Computed values

RPBE//rev-vdW-DF2 run on the reaction Ru(CH3NC(CH3)NCH2)* → Ru* + CH3NC(CH3)NCH2* on Ru(0001) (remark: this method puts whole depositions too far uphill) finished: energy change of the surface reaction, each species adsorbed on its own = -0.01 eV